* cleavage of the IrO–O bond in gas-phase IrO2: B2GP-PLYP-D3(BJ)//ωB97X-D3(BJ) (remark: not checked against measurements; includes a large, rough spin-orbit shift; a ground state's spin is unsure) bond dissociation energy at 0 K 5.77 eV